crystal  space group  case  method  remark  ZPE-uncorrected E_bind(B_i–vacancy) with attraction taken as positive [eV]  energy released when the vacancy captures an interstitial B atom (positive if exothermic, with r²SCAN zero-point correction) [eV]
ZrN  Fm-3m  B trapped at a vacancy of N, B next to 6 Zr  RPBE on rescaled r2SCAN geometries  not checked against measurements  4.31  4.32
purple plague  Fm-3m  V_Au–B complex, B coordinated by 8 Al  RPBE on rescaled r2SCAN geometries  not checked against measurements; the lowest interstitial has a host atom off its site, which may take a high barrier to reach  3.32  3.32